crystal; space group; system; theory; remark; result
amorphous InGaZnO4 of low density (4.75 g/cm³); -; "O atom (bonded to 2 In and 1 Zn; 2.89 Å from the defect) at an O vacancy holding one H (charge -1; as H on metal; the missing O was bonded to 2 In and 1 Ga; nearest metals Ga at 1.6 Å, In at 2.3 Å, Ga at 3.3 Å, In at 3.6 Å and In at 3.7 Å)"; r²SCAN; "not checked against measurements; a learned potential made the glass; metals trap two of the electrons, and in HSE06 such forms are almost never as stable as charge +1; without the cell's charged background, about 0.2 eV higher per unit of positive charge; with the core hole its sign may differ"; "ΔE_B(O 1s, initial state) with respect to the pristine-film O average -0.02 eV; O 1s binding energy shift in the initial-state approximation, relative to the same atom without the defect 0.21 eV"
otherwise clean Si(001)-2×1, strained by −3.0% in its plane; -; "reaction SiH2Cl* → SiHCl* + H* (decomposition of an adsorbed fragment; the group's H moves to a surface Si atom that is two bonds from its site, and its Si atom bonds to a surface Si atom that is two bonds from its site) at the two atoms of one dimer (Si-SiH2Cl and Si-Cl), 2.22 nm² cell"; transition-state theory on rev-vdW-DF2//r2SCAN+rVV10; "r2SCAN+rVV10 missed its lab check on barriers; a state with two lone dangling bonds may have a lower, spin-polarized form; the saddle may be that of another motion"; "log10 k (k in s⁻¹) at 400 °C 4.8; log10 k (k in s⁻¹) at 600 °C 6.6; log10 k (k in s⁻¹) at 800 °C 7.6; log10 k (k in s⁻¹) at 1000 °C 8.4"
4H-silicon carbide; -; Mg(C) center, 4H polytype, quasi-cubic (k) C site, neutral, Mg relaxed off the site, like an interstitial beside a vacancy, 1e20 defects/cm³; r2SCAN + T-matrix and Boltzmann transport; this method missed its lab check; "average mass-only phonon-defect scattering rate at 2 THz 0.014 ns⁻¹; average mass-only phonon-defect scattering rate at 3 THz 0.073 ns⁻¹; average mass-only phonon-defect scattering rate at 4 THz 0.25 ns⁻¹; average mass-only phonon-defect scattering rate at 6 THz 1.7 ns⁻¹; average mass-only phonon-defect scattering rate at 8 THz 8.7 ns⁻¹; average mass-only phonon-defect scattering rate at 12 THz 8.1 ns⁻¹"
H2S/GaN(10-10)-(NH2,H) with one NH2 on every top Ga and one H on every top N; -; coverage 1.01 per nm², intact; r2SCAN+rVV10; -; "shortest H-bond distance r(H···N), adsorbate S-H donor 2.00 angstrom; largest change in d(S–H) from the free to the adsorbed molecule 0.036 angstrom"
polar o-ZrO2 with 6.25% of the cations replaced by B and 1.56% of the O sites left vacant as compensation; -; stress-free, one quasi-random Zr30B2O63 cell; PBEsol; -; "mean static relative permittivity at constant strain 24.9; low-frequency dielectric constant along [100], the long axis, at constant strain 21.7; ε_22^S (static) 25.7; ε_cc(0) at fixed strain, c being the polar axis 27.3"
an isolated pair of neutral B and Sr atoms; -; lowest electronic state found, classical scattering by the repulsive part of the potential, by centre-of-mass energy; scalar-relativistic ωB97M-V; not checked against measurements; "transport cross-section σ_tr at E = 100 eV 2.53 Å²; transport cross-section σ_tr at E = 300 eV 1.36 Å²; transport cross-section σ_tr at E = 1000 eV 0.591 Å²; transport cross-section σ_tr at E = 3000 eV 0.242 Å²"
gaseous MoH3; -; name: molybdenum trihydride; CCSD(T)//ωB97X-D3(BJ); not checked against measurements; "IE_v 8.86 eV; adiabatic ionization energy (AIE) including structural rearrangement of the cation 7.48 eV; EA_v 0.49 eV; electron affinity E(optimized neutral) − E(optimized anion) 1.21 eV; anion VDE 1.89 eV"
aminated monoclinic HfO2(001), with 3.8 bridging NH2 and 3.8 bridging OH per nm²; -; reaction N-H* + SiMe3(NMe2) → N-SiMe3* + HNMe2 (first ligand exchange), 1.06 nm² cell; ωB97M-V//r2SCAN+rVV10; not checked against measurements; "energy of adsorption before reaction, with negative values for bound states -0.78 eV; energy change on going from the separated reactants to the separated products -0.34 eV; reaction energy from separated reactants to adsorbed products, before desorption -0.77 eV; desorption energy of the gas-phase product 0.43 eV"
isolated neutral S–Sr diatomic system; -; lowest electronic state found, head-on collision, by centre-of-mass energy; scalar-relativistic MP2; not checked against measurements; "r_min(E = 1 eV) 1.874 angstrom; r_min(E = 3 eV) 1.793 angstrom; r_min(E = 10 eV) 1.614 angstrom; r_min(E = 30 eV) 1.346 angstrom; r_min(E = 100 eV) 1.054 angstrom; r_min(E = 300 eV) 0.781 angstrom"
amorphous ZrO2; -; reaction Zr-O + NH3 → Zr-NH2 + H-O of one molecule with one Zr-O bond, at one 2.02 Å bond picked for a low transition state, with the attacked Zr bonded to 6 O, and the leaving O to 3 Zr at angles of 130° and 132° to the bond; PBE0-D3(BJ) on r2SCAN+rVV10 geometries; "barely checked against measurements; a learned potential made the glass; other bonds change too; probably about 0.2 eV too low, to judge by coupled cluster on molecules; the search is unsure in glasses with a metal; the attacked bond doesn't fully break"; relative TS energy ΔE_TS (w.r.t. the gas-phase reactant and guest-free glass) 0.60 eV
amorphous oxide with a metal composition of In:Ga:Zn = 2:1:1; -; "O atom (bonded to 2 In, 1 Ga and 1 Zn; 2.95 Å from the defect) at interstitial H (charge -1; as H on metal; nearest metals In at 1.8 Å, In at 1.9 Å, Ga at 2.8 Å, In at 3.4 Å and Ga at 3.5 Å)"; r²SCAN; "not checked against measurements; a learned potential made the glass; usually not the lowest form at this charge; without the cell's charged background, about 0.2 eV higher per unit of positive charge; with the core hole its sign may differ"; "ΔE_B(O 1s, initial state) with respect to the pristine-film O average 0.49 eV; O 1s binding energy shift in the initial-state approximation, relative to the same atom without the defect 0.09 eV"
O vacancy decorated with 2 H atoms near the amorphous Al2O3/amorphous InGaZnO4 interface; -; 0.4 Å into the amorphous Al2O3 from interface 2; HSE06; "one site in one model; shallow levels aren't counted; the passivant doesn't stay bonded at the defect; includes a wider rearrangement of the stack"; equilibrium charge state over the entire bandgap of amorphous InGaZnO4 4 e
reaction IrCl2* + H* → IrCl* + HCl* on the Ir(111) surface; -; -; harmonic transition-state theory on optB88-vdW//rev-vdW-DF2; the same calculation in rev-vdW-DF2 missed its lab check on barriers; log10 of the reverse rate constant in s⁻¹ at 300 °C, per site at unit coverages 11.9
aqueous Ge(SiH3)(OH)2-SiH3 + F⁻ reaction (Ge–Si cleavage, SiGe cluster model); -; 4 further explicit waters, etchant at 1 mol/L, associative path; LC-ωPBE-D3(BJ)/SMD//B3LYP-D4; this method missed its lab check; ΔG(separated reactants → product complex) at 25 °C 6.4 kJ/mol
2H-WSe2; P63/mmc; interstitial Pd; DD-RSH-CAM; this charge state isn't settled; d_min(Pd–Se), q = +1 2.33 angstrom
surface reaction CH3OH_ads → CH3O_ads + H_ads on Mo(110) with 2.7 × 10¹⁴ cm⁻² of preadsorbed CH2CHCH2; -; 1.12 nm² cell; RPBE//rev-vdW-DF2; not checked against measurements; energy change of the surface reaction, each species adsorbed on its own -1.31 eV
2×1-reconstructed Ge(100) with OH and H sharing each dimer and no alternation of the OH side along the row; -; reaction O-H* + SiH2(NEt2)2 → O-SiH2(NEt2)* + HNEt2 (first ligand exchange), 1.28 nm² cell; r2SCAN+rVV10; "this method missed its lab check on barriers; crowded by its periodic images"; "activation energy from the adsorbed state 0.45 eV; transition state energy with respect to the isolated reactants -0.42 eV; barrier for the back reaction of the adsorbed products 0.91 eV; overall energy barrier including desorption (largest rise from any state to a later one) 0.45 eV"
zinc-blende AlAs; F-43m; Cu migration by the interstitial mechanism, path: the lowest for long-range travel, charge +1; r²SCAN; not checked against measurements; "migration barrier E_m 0.38 eV; activation volume for migration (positive when the barrier increases with pressure) -0.7 Å³; ∂E_m/∂ε_biax in the (001) plane, tensile strain positive 4 meV/%; minimum strain derivative of the migration barrier over orientations, uniaxial stress along [110] (tensile strain positive) 1 meV/%; upper limit over orientations of the slope of hopping barrier versus tensile strain, uniaxial loading along [110] 3 meV/%"
gas-phase reaction GaFCl2 → GaCl2 + F; -; -; a collision-limit estimate on PBE0-D3(BJ); not checked against measurements; "upper limit of log10 k∞ (k∞ in s⁻¹) at 200 °C -36.6; upper limit of log10 k∞ (k∞ in s⁻¹) at 300 °C -27.3; upper limit of log10 k∞ (k∞ in s⁻¹) at 400 °C -20.7"
gaseous Al(iBu)Cl2; -; name: dichloro(isobutyl)aluminium; ωB97X-D3(BJ); -; "Hirshfeld charge of the aluminum atom 0.51 e; Hirshfeld charge on the isobutyl ligand -0.07 e; Hirshfeld charge on each Cl atom -0.22 e"
clean W(110); -; "HfI4 adsorbed on a full inhibitor layer of butylphosphonic acid (bound by BuPO3H2 → PC4H10O3* + ½ H2; 5.4 per nm²), less one molecule per cell,, 1.48 nm² cell"; rev-vdW-DF2//r2SCAN+rVV10; "not checked against measurements; the reference layer relaxed to a lower form"; E_ads of the molecule (negative = bound) -0.57 eV
β-Si3N4(0001) with NH2 and NH coverages of 6.0 and 6.0 nm⁻²; -; "etch step (*N)2(*NH)SiF + H2O(g) → (*N)2SiF(OH)···*NH2 (H2O adding across the Si-N back bond (to *NH); biaxially strained by +4%), 1.62 nm² cell"; r2SCAN+rVV10; -; dipole change Δμ per cell along the outward surface normal (adsorbed-product state minus starting surface) 0.07 e Å
reaction of adsorbed IrF with adsorbed H to give adsorbed Ir and adsorbed HF on Al/Ir-terminated IrAl(110); -; -; optB88-vdW//rev-vdW-DF2; this method puts whole depositions too far uphill; energy change of the surface reaction, each species adsorbed on its own 1.14 eV
H-covered Si0.5Ge0.5(100) surface (2×1, 1 H on each dimer atom); -; etch step (*Ge)(*GeH)(*Si)SiH + H(g) → (*Ge)(*GeH)SiH2 + *Si• (H• breaking the Si-Si back bond), at a site with one Si that starts bonded to H at 1.49, Si at 2.36, Ge at 2.40 and Ge at 2.45 Å, whose 2.36 Å bond breaks, 1.22 nm² cell; rev-vdW-DF2//r2SCAN+rVV10; "not checked against measurements; one random arrangement of the alloy"; ΔE_rxn from isolated reactants to product -1.11 eV